Computed values

Ir(111) surface with a 1/4 ML (2×2) oxygen overlayer in fcc hollow sites, surface Ir atom (bonded to O and 9 Ir, and to C and Co of the adsorbate; 1.1 Å below the adsorbate-free surface's top heavy atom) beside reacted CoCp(CO)2 (split into C6H5CoO (on Ir) and CO (on Ir)), coverage = 0.98/nm2; RPBE ΔSCF on r2SCAN+rVV10 geometries (remark: its lab check passed, but had no case like this; other products may be lower); core-level Ir 4f7/2 binding energy (from the Fermi level, calibrated to one measured line): 60.96 eV; core-level Ir 4f7/2 binding-energy shift (relative to the substrate's own line): 0.15 eV